Computed values

compound; space group; system; method; remark; result
monoclinic hafnium(IV) oxide; P21/c; tungsten substituting for hafnium (W_Hf), charge -1, spin 3/2, about C1 symmetry, nucleus: O with 2 Hf at 2.03 to 2.11 Å and 1 W at 2.11 Å, 2.11 Å from the atom with the most spin; DD-PBE0 on HSE06 geometries; -; "isotropic ¹⁷O hyperfine coupling a 2.27 MHz; axial ¹⁷O hyperfine coupling b (A∥ = a + 2b) 1.32 MHz; quadrupole coupling eQVzz/h of ¹⁷O -2.18 MHz; net spin on the atom (in its Voronoi cell) 0.087 electrons"
monoclinic zirconium(IV) oxide; -; interstitial carbon atom (C_i), charge +1, spin 1/2, about C1 symmetry, nucleus: O with 4 Zr at 2.10 to 2.26 Å, 2.57 Å from the atom with the most spin; PBEsol on HSE06 geometries; this charge is never the stable one; "isotropic ¹⁷O hyperfine coupling a -14.2 MHz; axial ¹⁷O hyperfine coupling b (A∥ = a + 2b) -2.85 MHz; quadrupole coupling eQVzz/h of ¹⁷O -0.89 MHz; net spin on the atom (in its Voronoi cell) 0.020 electrons"
B1 magnesium monoxide; -; oxygen–magnesium divacancy (V_O–V_Mg), charge +1, spin 1/2, about C4v symmetry, nucleus: O with 6 Mg at 2.08 to 2.14 Å, 2.95 Å from the atom with the most spin, mean of 4 alike; HSE06; -; "isotropic ¹⁷O hyperfine coupling a -2.25 MHz; axial ¹⁷O hyperfine coupling b (A∥ = a + 2b) -5.00 MHz; quadrupole coupling eQVzz/h of ¹⁷O -0.75 MHz; field-gradient asymmetry η 0.60; net spin on the atom (in its Voronoi cell) 0.027 electrons; net s spin on the atom (in its PAW sphere) 0.001 electrons"
α-quartz silicon(IV) oxide; P3221; iridium substituting for silicon (Ir_Si), charge 0, spin 3/2, about C1 symmetry, nucleus: O with 1 Si at 1.61 Å and 1 Ir at 1.84 Å, 1.84 Å from the atom with the most spin; PBEsol on HSE06 geometries; -; "isotropic ¹⁷O hyperfine coupling a -5.19 MHz; axial ¹⁷O hyperfine coupling b (A∥ = a + 2b) 7.38 MHz; quadrupole coupling eQVzz/h of ¹⁷O -4.69 MHz; net spin on the atom (in its Voronoi cell) 0.294 electrons"
α-Al2O3; R-3c; Si on Al's site, charge 0, spin 1/2, about C3 symmetry, nucleus: O with 4 Al at 1.86 to 1.98 Å, 4.15 Å from the atom with the most spin, mean of 3 alike; DD-PBE0 on HSE06 geometries; this charge is never the stable one; "isotropic ¹⁷O hyperfine coupling a -6.05 MHz; axial ¹⁷O hyperfine coupling b (A∥ = a + 2b) -0.47 MHz; quadrupole coupling eQVzz/h of ¹⁷O 2.36 MHz; net spin on the atom (in its Voronoi cell) 0.003 electrons"
hafnium zirconate; Pc; interstitial nitrogen atom (N_i), polar orthorhombic phase, Hf and Zr in alternate (001) planes, charge 0, spin 1/2, about C1 symmetry, nucleus: O with 2 Hf at 2.06 to 2.16 Å and 1 Zr at 2.11 Å, 2.59 Å from the atom with the most spin; DD-PBE0 on HSE06 geometries; -; "isotropic ¹⁷O hyperfine coupling a -15.0 MHz; axial ¹⁷O hyperfine coupling b (A∥ = a + 2b) -4.96 MHz; quadrupole coupling eQVzz/h of ¹⁷O 1.79 MHz; net spin on the atom (in its Voronoi cell) 0.029 electrons"
wurtzite zinc monoxide; P63mc; vacancy–fluorine complex (V_Zn–F_O), charge 0, spin 1/2, about C1 symmetry, nucleus: O with 4 Zn at 1.96 to 1.99 Å, 3.02 Å from the atom with the most spin; PBEsol on HSE06 geometries; -; "isotropic ¹⁷O hyperfine coupling a -0.52 MHz; axial ¹⁷O hyperfine coupling b (A∥ = a + 2b) -6.04 MHz; quadrupole coupling eQVzz/h of ¹⁷O -0.61 MHz; net spin on the atom (in its Voronoi cell) 0.035 electrons"
rutile germanium(IV) oxide; P42/mnm; germanium vacancy (V_Ge), charge -3, spin 1/2, about C1 symmetry, nucleus: O with 2 Ge at 1.77 Å, 2.78 Å from the atom with the most spin; HSE06; -; "isotropic ¹⁷O hyperfine coupling a -6.18 MHz; axial ¹⁷O hyperfine coupling b (A∥ = a + 2b) -2.90 MHz; quadrupole coupling eQVzz/h of ¹⁷O -7.00 MHz; field-gradient asymmetry η 0.88; net spin on the atom (in its Voronoi cell) 0.015 electrons; net s spin on the atom (in its PAW sphere) 0.001 electrons"
anatase TiO2; I41/amd; Cu on Ti's site, charge 0, spin 3/2, about C2v symmetry, nucleus: O with 3 Ti at 1.92 to 2.00 Å, 3.83 Å from the atom with the most spin, mean of 4 alike; HSE06; a lower, rearranged state exists; "isotropic ¹⁷O hyperfine coupling a -2.69 MHz; axial ¹⁷O hyperfine coupling b (A∥ = a + 2b) -2.11 MHz; quadrupole coupling eQVzz/h of ¹⁷O -1.24 MHz; field-gradient asymmetry η 0.76; net spin on the atom (in its Voronoi cell) 0.034 electrons; net s spin on the atom (in its PAW sphere) 0.001 electrons"
cubic Y2O3; Ia-3; vacancy of O next to a vacancy of O, charge +1, spin 1/2, about C2 symmetry, nucleus: O with 4 Y at 2.23 to 2.34 Å, 4.68 Å from the atom with the most spin, mean of 2 alike; DD-PBE0 on HSE06 geometries; -; "isotropic ¹⁷O hyperfine coupling a 4.62 MHz; axial ¹⁷O hyperfine coupling b (A∥ = a + 2b) 0.76 MHz; quadrupole coupling eQVzz/h of ¹⁷O -0.70 MHz; net spin on the atom (in its Voronoi cell) -0.018 electrons"
bixbyite In2O3; Ia-3; Mn on In's site, charge +1, spin 3/2, on the In site with 6 O at a mean 2.18 Å, about S6 symmetry, nucleus: O with 1 Mn at 1.96 Å and 3 In at 2.21 to 2.28 Å, 1.96 Å from the atom with the most spin, mean of 6 alike; HSE06; -; "isotropic ¹⁷O hyperfine coupling a 0.20 MHz; axial ¹⁷O hyperfine coupling b (A∥ = a + 2b) 3.62 MHz; quadrupole coupling eQVzz/h of ¹⁷O -4.06 MHz; field-gradient asymmetry η 0.38; net spin on the atom (in its Voronoi cell) -0.032 electrons; net s spin on the atom (in its PAW sphere) -0.001 electrons"
indium gallium zinc oxide; P2/m; zinc antisite on the gallium site (Zn_Ga), Ga and Zn ordered in rows, charge 0, spin 1/2, about Cs symmetry, nucleus: O with 1 Ga at 1.94 Å and 3 In at 2.21 to 2.25 Å, 2.73 Å from the atom with the most spin; HSE06; -; "isotropic ¹⁷O hyperfine coupling a -1.46 MHz; axial ¹⁷O hyperfine coupling b (A∥ = a + 2b) -5.25 MHz; quadrupole coupling eQVzz/h of ¹⁷O -1.75 MHz; field-gradient asymmetry η 0.50; net spin on the atom (in its Voronoi cell) 0.027 electrons; net p spin on the atom (in its PAW sphere) 0.026 electrons"